Calculated properties

According to PBE0-D3(BJ)/SMD//B3LYP-D4, the aqueous-phase reaction between H₂O and Sn(OH)₃(NHSn(OH)₃) producing Sn(OH)₃(NH₂) and Sn(OH)₄ (1 M in pure H2O, no dissociation, no explicit solvent waters) (remark: checked against only a few measurements) has a change in Gibbs energy on reaction at 25 °C of -17.5 kJ/mol.
At the r²SCAN level, an In atom (bonded to 6 O; 2.97 Å from the defect) at interstitial H (charge -1; as H on metal; nearest metals Ga at 1.8 Å, In at 2.0 Å, Ga at 2.9 Å, In at 2.9 Å and In at 3.0 Å) in InGaZnO₄ with an amorphous structure (remark: such values missed their lab check, which had only other elements; a learned potential made the glass; usually not the lowest form at this charge) shows a ¹¹⁵In nuclear quadrupole coupling constant (C_Q) of -135 MHz and an electric field gradient asymmetry parameter of 0.79.
According to r2SCAN+rVV10, cation-anion co-doped bulk GaN in the graphite-like hexagonal phase (sheets held planar, Mg replacing 2.08% of cations and O replacing 2.08% of anions) (no applied stress, one SQS realization with cell contents Ga₄₇MgN₄₇O) has a cell volume normalised by the number of cation sites of 22.21 Å^3 and a c/a of 1.421.
At the r²SCAN level, Cl on O's site in amorphous In-Ga-Zn oxide (In:Ga:Zn = 1:3:2) (charge -1, as a chloride ion, with two electrons trapped near it, with Cl bonded to Ga at 2.22 Å, Zn at 2.69 Å) (remark: a learned potential made the glass) shows a harmonic wavenumber of the highest localised defect vibration (host immobilised) of 296 1/cm and a net Bader charge of that chlorine atom of -0.66 e.
According to r2SCAN on HSE06 geometries, an Au_{Si} center in diamond cubic Si (charge +1, spin 1, about Cs symmetry, nucleus: Au with 4 Si at 2.44 to 2.47 Å, part of the defect and with the most spin) (remark: transition-metal guests' couplings missed their lab check; the ground state is unsure; the orbital term is left out, and may be large) has a ¹⁹⁷Au Fermi contact term a_iso of -44.4 MHz and a gold-197 anisotropic hf parameter b (A∥ = a + 2b) of -8.03 MHz.
At the r²SCAN level, orthorhombic sodium boride (Na₃B₂₀) in Cmmm (DFT-r2SCAN optimised structure, c0 < a0 < b0) shows a ballistic conductance per unit area across the (001) plane of 0.145 ×10¹⁵ S/m², a ballistic conductance per unit area across the (100) plane of 0.271 ×10¹⁵ S/m², a ballistic conductance per unit area across the (010) plane of 0.151 ×10¹⁵ S/m², a ballistic conductance per unit area across the (110) plane of 0.260 ×10¹⁵ S/m², a ballistic conductance per unit area across the (101) plane of 0.233 ×10¹⁵ S/m² and a ballistic conductance per unit area across the (011) plane of 0.151 ×10¹⁵ S/m².
According to scalar-relativistic ωB97M-V, a neutral C atom interacting with a neutral I atom in vacuum (zero of energy at infinitely separated atoms, lowest electronic state obtained) (remark: not checked against measurements) has an interaction energy at a separation of 1.1 Å of 41.54 eV, an interaction energy at a separation of 1.2 Å of 25.11 eV, an interaction energy at a separation of 1.3 Å of 14.30 eV, an interaction energy at a separation of 1.4 Å of 7.332 eV, an interaction energy at a separation of 1.5 Å of 2.938 eV and an interaction energy at a separation of 1.6 Å of 0.234 eV.
According to a collision-limit estimate on r2SCAN-D4//PBE0-D3(BJ), the gas-phase reaction AsEt → As + Et (remark: not checked against measurements) has an upper-bound log10 k(p→∞) at 200 °C, with k in s⁻¹ of -6.7, an upper-bound log10 k(p→∞) at 300 °C, with k in s⁻¹ of -2.7 and an upper-bound log10 k(p→∞) at 400 °C, with k in s⁻¹ of 0.2.
According to B2GP-PLYP-D3(BJ)//ωB97X-D3(BJ), the gas-phase electron-impact dissociative ionization e + Rh(C₂H₄)₂ → Rh(C₂H₄)⁺ + C₂H₄ + 2e (remark: not checked against measurements) has a thermochemical threshold at 0 K of 8.75 eV.
According to rev-vdW-DF2, NH₃(ad) + O(ad) → NH₂(ad) + OH(ad) on IrSi(011) (Si termination, b < a < c) (remark: not checked against measurements) has a reaction energy E_rxn, non-interacting separate adsorbates of -1.09 eV.
At the B2GP-PLYP-D3(BJ)//ωB97X-D3(BJ) level, the gas-phase DEA pathway of Mo(PF₃)₄ with Mo(PF₃)₃⁻ as the ionic fragment and PF₃ as the neutral fragment (remark: not checked against measurements) shows a thermochemical threshold at 0 K of -0.10 eV.
According to rev-vdW-DF2, an ordered monolayer of the thiol C11H24OS (R-SH → RS* + ½ H2, R = 11-hydroxyundecyl) on (111) face of bare copper (3.64 molecules/nm², 1 per cell) (remark: this kind of calculation missed its lab check; without the metal adatoms that real thiolates bind; such tilts were far too large) has an off-normal tilt of the molecular chains of 54 degrees.
At the r2SCAN+rVV10 with HSE06 band edges level, an O_{Se} center in monoclinic As₂Se₃ in C2/m (4i lattice site, nearest-neighbour shell of 3 As atoms, mean separation 2.64 Å) (remark: this method missed its lab check on levels) shows a ZPL (e⁻ capture at q = -1) of 0.75 eV.
According to PW6B95-D3(BJ)//ωB97X-D3(BJ), the gas-phase protolysis Si(CH3)3(N(CH3)2) + N2H4 → Si(CH3)3(NHNH2) + HN(CH3)2 (remark: the same calculation in ωB97M-V missed its lab check on activation energies) has an activation enthalpy at 298 K relative to the separated reactants on the singlet surface of 124.6 kJ/mol.
At the ωB97M-V//r2SCAN+rVV10 with a CCSD(T) cluster correction level, the etch step (*Ge)(*GeH)(*Si)SiH + HF(g) + HF(g) → (*Ge)(*GeH)(*Si)SiF + HF(g) + H2(g) (HF replacing H, with a second HF as the proton's relay) on Si₀.₅Ge₀.₅(100)-(2×1) surface, each dimer atom capped by one H (initial first coordination shell of one Si: H, Si, Ge and Ge at 1.49, 2.36, 2.40 and 2.45 Å respectively, in-plane cell area 1.22 nm²) (remark: r2SCAN+rVV10 missed its lab check on barriers; one random arrangement of the alloy) shows an activation energy from the adsorbed state of 1.60 eV, an ETS − E_separated reactants of 1.14 eV and a reverse activation barrier relative to the adsorbed products of 2.48 eV.
At the r2SCAN+rVV10 level, TiO₂ (rutile) ((101) film, in-plane lattice fixed 50% of the way from stress-free to that of IrO₂, P21/c structure) (remark: not checked against measurements) shows a normalized projection of the VBM onto O atoms of 0.97 and a normalised weight w_Ti at the conduction band edge of 0.96.